Ni4AgCuSn2 (R-3m), -0.8% biaxial strain in the (0001) plane | DFT-LDA | density of states N(E) averaged over approximately E<sub>F</sub> ± 0.2 eV: 0.562 states/eV per atom
Ga2NAs (R3m) | PBE+SOC | density of states N(E) averaged over approximately E<sub>F</sub> ± 0.2 eV: 0.131 states/eV per atom
Li2PbSi (P63/mmc), at 1 GPa | DFT (PBE) (remark: doubtful) | density of states N(E) averaged over approximately E<sub>F</sub> ± 0.2 eV: 0.361 states/eV per atom
TaNbC (P3m1), +3% biaxial strain parallel to (10-10) | DFT-LDA (remark: doubtful: the k-mesh, or the interpolation on it, may be too coarse) | density of states N(E) averaged over approximately E<sub>F</sub> ± 0.2 eV: 0.322 states/eV per atom
RuNiSi<sub>4</sub> (P4/mmm), +3% biaxial strain parallel to (110) | WC | density of states N(E) averaged over approximately E<sub>F</sub> ± 0.2 eV: 0.355 states/eV per atom
PtNiTe<sub>2</sub> (R3m), +0.75% biaxial strain parallel to (0001) | r2SCAN+rVV10 | density of states N(E) averaged over approximately E<sub>F</sub> ± 0.2 eV: 0.494 states/eV per atom | avg. Fermi velocity v<sub>F</sub>: 7.312 10⁵ m/s
InSbTe3 (C2/m) | r2SCAN+D3(BJ) (remark: doubtful) | density of states N(E) averaged over approximately E<sub>F</sub> ± 0.2 eV: 0.243 states/eV per atom
Na2ZnNbO4 (P-6m2) | DFT (PBE) | density of states N(E) averaged over approximately E<sub>F</sub> ± 0.2 eV: 0.127 states/eV per atom
CsCl-type LaZn | DFT (PBEsol) | density of states N(E) averaged over approximately E<sub>F</sub> ± 0.2 eV: 1.008 states/eV per atom | avg. Fermi velocity v<sub>F</sub>: 4.278 10⁵ m/s
VPt<sub>3</sub> (Pm-3m), -1.5% biaxial strain parallel to (111) | DFT (r2SCAN) | density of states N(E) averaged over approximately E<sub>F</sub> ± 0.2 eV: 0.919 states/eV per atom | avg. Fermi velocity v<sub>F</sub>: 3.131 10⁵ m/s | spin polarization near the Fermi level: 59.91 % | largest on-site spin moment: 1.689 μ_B; vs experiment: unstrained VPt3 (phase not stated): ordered moment = 1 μB (for V, 1.7 K, atomically ordered)
zincblende TaN (F-43m) | DFT (r2SCAN) | density of states N(E) averaged over approximately E<sub>F</sub> ± 0.2 eV: 0.597 states/eV per atom | avg. Fermi velocity v<sub>F</sub>: 3.937 10⁵ m/s
AgCuS (P4/nmm), 4 GPa | DFT (PBE) (remark: doubtful) | density of states N(E) averaged over approximately E<sub>F</sub> ± 0.2 eV: 0.075 states/eV per atom
CoCuAl<sub>2</sub> (Fm-3m) | LDA (VWN) | density of states N(E) averaged over approximately E<sub>F</sub> ± 0.2 eV: 0.526 states/eV per atom | avg. Fermi velocity v<sub>F</sub>: 5.512 10⁵ m/s
Sr2ScReO6 (Fm-3m), +2.25% biaxial strain in the (001) plane | optB86b-vdW | density of states N(E) averaged over approximately E<sub>F</sub> ± 0.2 eV: 0.441 states/eV per atom
ReSeTe, freestanding sheet | DFT (PBEsol) | density of states N(E) averaged over approximately E<sub>F</sub> ± 0.2 eV: 0.769 states/eV per atom
Fe2Pt2PdNi3 (Pmm2), -4.5% uniaxial strain along [001] | vdW-DF-cx | density of states N(E) averaged over approximately E<sub>F</sub> ± 0.2 eV: 0.870 states/eV per atom | spin polarization near the Fermi level: -57.64 % | largest on-site spin moment: 3.007 μ_B
PbRu<sub>2</sub>SnO<sub>6</sub> (P4/mmm) | DFT (PBEsol) | density of states N(E) averaged over approximately E<sub>F</sub> ± 0.2 eV: 1.009 states/eV per atom
SnSi<sub>3</sub>Ge<sub>4</sub> (Cm), +1.5% biaxial strain parallel to (100) | DFT (r2SCAN) | density of states N(E) averaged over approximately E<sub>F</sub> ± 0.2 eV: 0.018 states/eV per atom | ΔE vs. the undeformed cell: 5.725 meV/atom | mean in-plane stress (negative in compression): 2.587 GPa
Li<sub>2</sub>Cd<sub>2</sub>NP (R3m) | SCAN | density of states N(E) averaged over approximately E<sub>F</sub> ± 0.2 eV: 0.038 states/eV per atom
NbAg (Pmma) | DFT (PBE) | density of states N(E) averaged over approximately E<sub>F</sub> ± 0.2 eV: 0.649 states/eV per atom | avg. Fermi velocity v<sub>F</sub>: 4.393 10⁵ m/s
C54 TiSi<sub>2</sub> (Fddd), 6 GPa | WC | density of states N(E) averaged over approximately E<sub>F</sub> ± 0.2 eV: 0.353 states/eV per atom
TiMoN2 (P63/mmc), -2% biaxial strain in the (0001) plane | DFT (PBE) | density of states N(E) averaged over approximately E<sub>F</sub> ± 0.2 eV: 0.579 states/eV per atom | ΔE vs. the undeformed cell: 16.91 meV/atom | mean in-plane stress (negative in compression): -14.21 GPa
Au<sub>2</sub>Ni<sub>3</sub>In<sub>2</sub> (Cm) | WC | density of states N(E) averaged over approximately E<sub>F</sub> ± 0.2 eV: 0.605 states/eV per atom
MgCdB2C2 (Pmm2) | DFT (PBEsol) | density of states N(E) averaged over approximately E<sub>F</sub> ± 0.2 eV: 0.172 states/eV per atom
LaPt2GeGa (Pmm2) | DFT-LDA | density of states N(E) averaged over approximately E<sub>F</sub> ± 0.2 eV: 0.548 states/eV per atom
Ti<sub>2</sub>Co<sub>2</sub>NiSi<sub>4</sub> (P3m1) | DFT (PBE) | density of states N(E) averaged over approximately E<sub>F</sub> ± 0.2 eV: 0.495 states/eV per atom
Sn<sub>2</sub>Si<sub>3</sub>Ge<sub>5</sub> (R3m) | rev-vdW-DF2 | density of states N(E) averaged over approximately E<sub>F</sub> ± 0.2 eV: 0.070 states/eV per atom
HfRuB (P-62m) | DFT (PBE) | density of states N(E) averaged over approximately E<sub>F</sub> ± 0.2 eV: 0.248 states/eV per atom
PtAgCuAl (Pmmm), under uniaxial strain of +1% in the [010] direction | DFT (PBEsol) | density of states N(E) averaged over approximately E<sub>F</sub> ± 0.2 eV: 0.366 states/eV per atom | avg. Fermi velocity v<sub>F</sub>: 7.133 10⁵ m/s | ΔE vs. the undeformed cell: 0.226 meV/atom | σ<sub>uniaxial</sub> (tensile > 0): 0.700 GPa
MnB<sub>2</sub> (P6/mmm) | DFT (r2SCAN) (remark: not the ground state) | density of states N(E) averaged over approximately E<sub>F</sub> ± 0.2 eV: 0.413 states/eV per atom | avg. Fermi velocity v<sub>F</sub>: 3.454 10⁵ m/s | spin polarization near the Fermi level: 48.21 % | largest on-site spin moment: 2.846 μ_B; vs experiment: ordered moment = 2.6 μB (for Mn, 77 K)
PdNi (R-3m) | WC | density of states N(E) averaged over approximately E<sub>F</sub> ± 0.2 eV: 1.523 states/eV per atom | avg. Fermi velocity v<sub>F</sub>: 3.055 10⁵ m/s | spin polarization near the Fermi level: -76.42 % | largest on-site spin moment: 0.840 μ_B
Ti<sub>5</sub>CN<sub>4</sub> (Immm), under uniaxial strain of -2.4% in the [001] direction | DFT (r2SCAN) | density of states N(E) averaged over approximately E<sub>F</sub> ± 0.2 eV: 0.371 states/eV per atom